We ran r²SCAN on monoclinic VFe2Pt2 (C2/m) and found that its normalized volume derivative of the magnetic moment, (V/M)(dM/dV) is 0.90 and its bulk modulus under hydrostatic loading is 193 GPa.